Calculated properties

Compound	Theory	Remark	Harmonic free energy of adsorption at 10 Pa (200 °C) [eV]	Harmonic free energy of adsorption at 10 Pa (300 °C) [eV]	Harmonic free energy of adsorption at 10 Pa (400 °C) [eV]
SiBr3I adsorbed on the Si-terminated NbSi2(10-12) surface	r2SCAN+rVV10//rev-vdW-DF2	the same calculation in rev-vdW-DF2 missed its lab check on binding energies	0.67	0.93	1.19
HN(CH3)2 surface species on C54-TiSi2(131) with Si and Ti in the outermost layer (axis lengths a < b < c)	RPBE//rev-vdW-DF2	the same calculation in rev-vdW-DF2 missed its lab check on binding energies	0.33	0.58	0.82